Computed values

At the PBEsol on rescaled r2SCAN geometries level, a free-standing (001) slab, 1.07 nm thick, of TiSi2 (titanium disilicide) [Fddd, #70] (5-atomic-layer slab with an ordered overlayer of 5.1 N atoms per nm² adsorbed on its upper surface, axes chosen so that a < b < c) shows a density of states at the Fermi energy per conductor atom of 0.442 states/(eV atom).
At the PBEsol on r2SCAN+rVV10 geometries level, a short-circuited Mo(110)/Hf0.5Zr0.5O2(001)/Mo(110) capacitor with a polar Pca2_1 film (8 cation planes thick, ordered alloy, bcc Mo strained to fit the film, abrupt single-domain model, polarization counted from cubic fluorite, with 1 O added for each outermost cation at its top interface, at the top electrode) (remark: the same calculation in r2SCAN+rVV10 missed its lab check; includes any change in the interface's bonding) shows a change in electron barrier height on polarisation reversal (pointing away from the electrode minus towards it) of 0.30 eV.
At the HISS level, a near-interfacial O_i defect in a heterostructure of a-Al2O3 on bixbyite In2O3(001) (distance to interface 2 = 1.9 Å, in a-Al2O3, local coordination 2 Al + 1 In at q = +2, 4 Al at q = -2) (remark: one site in one model; the defect moves or rebonds away from this site; its depth differs with its charge; the same calculation in HSE06 missed its lab check) shows a +1/0 transition level above the VBM of bixbyite In2O3 of 1.59 eV.
At the optB88-vdW//r2SCAN+rVV10 level, the reaction O-[C3H9Si]* + MoCl5 → O-MoCl4* + [C3H9Si]Cl at a full inhibitor layer of (dimethylamino)trimethylsilane (bound by SiMe3(NMe2) + H* → SiC3H9* + C2H7N; 2.0 per nm²) on β-Si3N4(0001) surface with OH and NH densities of 6.0 and 6.0 nm⁻², respectively (1.50 nm² supercell) (remark: not checked against measurements; from a constrained structure, not a true saddle; the slab has a lower form) shows a TS energy relative to separated reactants of 1.52 eV and an activation barrier from the adsorbed state of 2.12 eV.
According to rev-vdW-DF2, *CH2CH → *C2H2 + *H on the Al/Co-terminated CoAl(110) facet has a length of the breaking C-H bond in the transition state of 1.56 Å, a magnitude of the imaginary vibrational wavenumber at the saddle point, slab kept rigid of 704 cm^-1, a q_ads(TS), net Bader charge of -1.22 e and a ZPE correction to Ea,fwd of -0.13 eV.
According to r2SCAN+rVV10//rev-vdW-DF2, MoO2(NH3)* dissociation to MoO2(NH2)* and H* on the Mo/N termination of β-Mo2N(001) (remark: the same calculation in rev-vdW-DF2 missed its lab check) has an intrinsic activation energy of the surface step, from the adsorbed reactant of 1.46 eV.
At the transition-state theory with Eckart tunneling on r2SCAN-D4//ωB97X-D3(BJ) level, the gas-phase addition of N2H4 to VOCl3 to form V(NH2NH)(OH)Cl3 (remark: not checked against measurements; may be far slower at low pressure) shows a log₁₀ of the rate coefficient in cm³ molecule⁻¹ s⁻¹ at 100 °C in the high-pressure limit of -23.3, a log₁₀ of the rate coefficient in cm³ molecule⁻¹ s⁻¹ at 200 °C in the high-pressure limit of -21.7, a log₁₀ of the rate coefficient in cm³ molecule⁻¹ s⁻¹ at 300 °C in the high-pressure limit of -20.6 and a log₁₀ of the rate coefficient in cm³ molecule⁻¹ s⁻¹ at 400 °C in the high-pressure limit of -19.7.
According to r2SCAN ΔSCF on r2SCAN+rVV10 geometries, a Cl atom (in Cl3Ta; bonded to Ta) of reacted TaCl5 (split into Cl3Ta (on Co and Si), Cl (on Si) and Cl (on Co and Si)) on pristine CoSi2(111) terminated by a complete Si–Co–Si triple layer (areal coverage of 0.91 per square nanometer) (remark: not checked against measurements; other products may be lower) has a Cl 2p3/2 XPS chemical shift (work function of the adsorbate-free surface added) from the average of the chemically distinct Cl atoms bonded to Ta in gas-phase TaCl5 of -2.69 eV, an initial-state part of the Cl 2p3/2 shift (relative to Cl bonded to Ta in gaseous TaCl5, the mean over its unlike such atoms, after adding the adsorbate-free surface's work function) of -0.64 eV and a final-state (screening) part of the Cl 2p3/2 shift (relative to Cl bonded to Ta in gaseous TaCl5, the mean over its unlike such atoms, after adding the adsorbate-free surface's work function) of -2.05 eV.
According to PBEsol + Landauer transport, the Σ83 (735)[11-2] symmetric tilt grain boundary in fcc Ag (remark: the same calculation in r2SCAN missed its lab check) has a resistance–area product (RA) of 0.235 fΩ m², a mean reflection coefficient for electrons of 17.1 % and a specific Landauer conductance (per unit area) of 0.7258 ×10¹⁵ S/m².
At the PBEsol level, CrB-type ZrAl [Cmcm] (remark: not checked against measurements) shows a specific Sharvin conductance, (001) plane of 0.413 ×10¹⁵ S/m², a specific Sharvin conductance, (100) plane of 0.820 ×10¹⁵ S/m², a specific Sharvin conductance, (010) plane of 0.407 ×10¹⁵ S/m², a specific Sharvin conductance, (110) plane of 0.797 ×10¹⁵ S/m², a specific Sharvin conductance, (101) plane of 0.722 ×10¹⁵ S/m² and a specific Sharvin conductance, (011) plane of 0.415 ×10¹⁵ S/m².
According to HSE06 on r2SCAN geometries, a Ga atom (bonded to 4 O at 1.83 to 1.89 Å) (the 3rd highest in coupling of 3 such) in In-Ga-Zn oxide (amorphous, 1:4:1 metal atomic ratio) (non-defective cell, melt-quench realization 2) (remark: such values missed their lab check; a learned potential made the glass) has a ⁷¹Ga NMR quadrupolar coupling parameter C_Q of -5.5 MHz.
At the r2SCAN-D4//PBE0-D3(BJ) level, the gas-phase reaction MoF6 + H2 → MoHF5 + HF (remark: not checked against measurements) shows an apparent enthalpy barrier of the single step at 298 K, relative to infinitely separated reactants of 159.3 kJ mol⁻¹.